Simulation summary

Crystal & Space group & Functional & Calculated smallest direct gap [eV] \\
\hline
Pb2SnTiO6 & R3m & HSEsol & 4.287 \\